Calculated properties

compound & symmetry & case & functional & electronic density of states near the Fermi level (within about 0.4 eV) [states/eV per atom] \\
\hline
Si4GeC3 & P-43m & N substituting for Ge, 1 in 4 & BLYP & 0.046 \\